Simulation summary

crystal	symmetry	case	method	remark	result	measured
LiBeN	P2₁/c	-	HSE06	-	calculated minimum direct band gap 4.02 eV	-
Ti₃Rh₃SiP₂	P6̄2m	-	r²SCAN+rVV10	-	incompressibility 221 GPa	-
W₅PtC₄	P6̄m2	-	r²SCAN	-	heat of formation -0.17 eV atom⁻¹	-
patronite VS₄	C2/c	-	HSE06	-	calculated band-gap energy 2.61 eV	band gap = 1.0 eV (approximate)
Sr₂Ga₂O₅	Pbca	-	r²SCAN	-	ρ_calc 5.08 g cm⁻³; decomposition energy ΔE_d (compound minus competing phases) -1 meV atom⁻¹; cohesive energy (E_coh) 5.20 eV atom⁻¹	-
AgZn2Pd2AuO6	Cm	temperature: 300	Boltzmann equation in PET-MAD, on a structure that the potential relaxed and DFT didn't	-	off-diagonal fraction κ_OD/κ_L at 300 K (phonon Boltzmann transport, MLFF) 1.96 %; proportion of heat-carrying phonon scattering due to 4-phonon interactions at 300 K (Peierls-Boltzmann equation, machine-learning force field) 10.9 %; Λ at κ_cum/κ_L = 0.5 (MLP-based phonon BTE, 300 K) 18.7 nm; phonon thermal conductivity along a at 300 K from the BTE with MLIP force constants 4.24 W/(m K); BTE-calculated LTC along the b axis at 300 K using a machine-learning force field (MLFF) 14.38 W/(m K); c-axis phonon thermal conductivity κ_ph at T = 300 K (Boltzmann transport equation, MLFF) 4.53 W/(m K)	-
CaCu₄N₂	P4₂/mnm	start: r²SCAN	G₀W₀@r²SCAN	-	excited-electron lifetime at 2 eV from one-shot GW 7.5 fs; inelastic mean free path of electrons at 2 eV from one-shot GW 2.9 nm; quasihole lifetime at 2 eV from one-shot GW 4.5 fs; hole λ_inel (2 eV, G₀W₀) 0.5 nm; inelastic mean free path of electrons at 5 eV from one-shot GW 1.0 nm	-
Ba₃Sn₂O₅S₂	I2₁3	(310) facet	r²SCAN+rVV10	perhaps lowered by a distortion	surface energy 0.68 J/m²	-
HgHfV2O8	P21/c	temperature: 300	Boltzmann equation in PET-MAD, on a structure that the potential relaxed and DFT didn't	-	orientationally averaged κ_ph at T = 300 K from the BTE with MLIP force constants 2.22 W/(m K); lattice thermal conductivity (LTC) along the highest-LTC direction, MLFF-based BTE, 300 K 2.47 W/(m K); κ_L along the lowest-κ direction at 300 K (MLIP, BTE) 1.98 W/(m K); κ_ph anisotropy ratio (max/min, 300 K, MLFF + BTE) 1.25; directionally averaged lattice thermal conductivity κ_L of the isotopically pure crystal at 300 K from the phonon BTE with an ML potential 2.23 W/(m K); mean ratio of phonon linewidth to phonon frequency at 300 K from the Boltzmann equation with MLIP force constants 2.76 %	-
Hf₅B₂CTe₂	R3̄m	-	a learned potential, harmonic, on a structure that the potential relaxed and DFT didn't	-	wavenumber of the lowest-lying q = 0 optical phonon computed with an ML potential (negative for an unstable mode) 58 cm^-1; MLIP highest zone-center phonon frequency without the non-analytical correction 562 cm^-1; lowest cell-doubling zone-boundary phonon frequency (MLIP, imaginary modes shown as negative) 33 cm^-1; most negative phonon frequency (MLIP, 0 if no imaginary modes) 0 cm^-1; MLIP maximum phonon frequency 605 cm^-1; first moment of the normalised phonon DOS from a machine-learned potential 253 cm^-1	-
TlSe-type InGaSe₂	I4/mcm	-	r²SCAN	-	atomic volume 26.1 Å3/atom	-
KAsP₂O₇	P2₁/c	-	HSE06	-	calculated band-gap energy 6.21 eV	-
K₂Ag	I4/mcm	(101) facet	r²SCAN	-	surface energy 0.07 J/m²	-
KZnGa₃P₄	R3m	-	r²SCAN	-	atomic volume 21.4 Å3/atom	-
Ni3PtZn4	P4/mmm	-	r²SCAN	-	electrical resistivity at 300 K 4.5 μΩ-cm	-
LiBeSb	F-43m	-	r²SCAN	-	net spin moment 0.00 μB/atom	-
CuGaAlF7	Imma	-	r²SCAN+D4	-	atomic volume 12.3 Å3/atom	-
TlCuO	Cccm	-	r²SCAN+U	-	net spin moment 0.00 μB/atom	-
SiO(SeO₃)	Pnma	(001) facet	r²SCAN+rVV10	-	surface energy 0.41 J/m²	-
MnAl₆C₅	P2/c	-	Meep, on r²SCAN with the gap of HSE06	-	wire-grid polarizer extinction ratio at 248 nm 32.2 dB; transmission of the wire grid at 248 nm 33 %	-
In₂SeS₂	P3̄m1	-	r²SCAN+rVV10	-	incompressibility 40 GPa	-
CaLu2O4	Pnma	gap: own, wavelength: 589, thickness: 500	r²SCAN with independent particles and r²SCAN's gap	-	polarization anisotropy of the absorption onset 0.23 eV; α at λ = 589 nm 0.00 per μm; theoretical maximum solar cell efficiency for a film 500 nm thick 0.0 %; ε_∞ (IPA) 4.14; Abbe no. 32.1	-
HfWRe₂N₆	C222₁	(011) facet	r²SCAN	-	surface energy 2.42 J/m²	-
La₂(SO₄)(SeO₃)₂	C2/c	-	r²SCAN	-	calculated band-gap energy 4.52 eV	-